crystal & space group & method & density of states at the Fermi energy [per eV per atom] \\
\hline
intermetallic TaNb$_{6}$Ni$_{6}$ & R$\bar{3}$m, rhombohedral & DFT (r2SCAN) & 0.89 \\
silver aluminum fluoride (Ag$_{2}$AlF$_{6}$) & P2$_{1}$/c, monoclinic & DFT (r2SCAN) & 0.19 \\
intermetallic SrMg$_{4}$Pt$_{2}$ & P4$_{2}$/mnm, tetragonal & DFT (r2SCAN) & 0.40 \\
CaZrFe4Si4 & P4/mmm & DFT (r2SCAN) & 0.44 \\
AuGaSn & F-43m & DFT (r2SCAN) & 0.30 \\
Mn$_{2}$AmCmO$_{6}$ & Pmn2$_{1}$, orthorhombic & r2SCAN+U & 0.032 \\
Zr2Al3 & Fdd2 & DFT (r2SCAN) & 0.49 \\
SnSb$_{2}$Te$_{4}$ & Cmcm, orthorhombic & r2SCAN+rVV10 & 0.005 \\
Y2Ga3 & Fdd2 & DFT (r2SCAN) & 0.62 \\
intermetallic PtCu$_{3}$Zn$_{6}$ & P2$_{1}$/m, monoclinic & DFT (r2SCAN) & 0.25 \\
intermetallic LaYSn$_{6}$ & P4/mmm, tetragonal & DFT (r2SCAN) & 0.62 \\
barium rhodium boride (BaRh$_{2}$B$_{2}$) & I4/mmm, tetragonal & DFT (r2SCAN) & 0.22 \\
yttrium hafnium phosphide (Y$_{5}$HfP$_{6}$) & C2/m, monoclinic & DFT (r2SCAN) & 0.16 \\
intermetallic CaPtCuGa$_{2}$ & I$\bar{4}$m2, tetragonal & DFT (r2SCAN) & 0.46 \\
scandium tantalum boride (ScTa$_{2}$B$_{6}$) & P6/mmm, hexagonal & DFT (r2SCAN) & 0.20 \\
intermetallic BaPdAu$_{11}$ & C2/m, monoclinic & DFT (r2SCAN) & 0.28 \\
Sr2SbO2Te2 & C2/m & r2SCAN+rVV10 & 0.19 \\
lanthanum platinum silicide (LaPt$_{2}$Si$_{2}$) & P4/nmm, tetragonal & DFT (r2SCAN) & 0.49 \\
intermetallic Ti$_{5}$PtZn$_{2}$ & I4/mmm, tetragonal & DFT (r2SCAN) & 0.85 \\
La3Cu4Sn4 & Immm & DFT (r2SCAN) & 0.25 \\
ScPtGe & P63mc & DFT (r2SCAN) & 0.52 \\
rubidium silver palladium fluoride (Rb$_{3}$Ag$_{2}$PdF$_{9}$) & P$\bar{3}$m1, trigonal & DFT (r2SCAN) & 0.15 \\
intermetallic V$_{12}$PtAl$_{3}$ & Pmmm, orthorhombic & DFT (r2SCAN) & 1.09 \\
Ti$_{2}$NiIrCu$_{2}$Al$_{2}$ & P$\bar{4}$m2, tetragonal & DFT (r2SCAN) & 0.64 \\
La2ScPt4Ga3 & P-4m2 & DFT (r2SCAN) & 0.61 \\
lanthanum bismuth arsenide (La$_{3}$BiAs) & Pnma, orthorhombic & r2SCAN+rVV10 & 0.51 \\
intermetallic Eu$_{3}$Au$_{2}$ & R$\bar{3}$, rhombohedral & DFT (r2SCAN) & 0.73 \\
vanadium manganese phosphide (VMnP) & P$\bar{6}$2m, hexagonal & DFT (r2SCAN) & 0.51 \\
intermetallic Mg$_{2}$PdAu$_{6}$ & C2/m, monoclinic & DFT (r2SCAN) & 0.29 \\
intermetallic Sr$_{3}$Sc$_{2}$In$_{9}$ & Immm, orthorhombic & DFT (r2SCAN) & 0.46 \\
HoCuPb & P63/mmc & DFT (r2SCAN) & 0.30 \\
intermetallic Co$_{5}$PdPt$_{2}$ & I4/mmm, tetragonal & DFT (r2SCAN) & 0.94 \\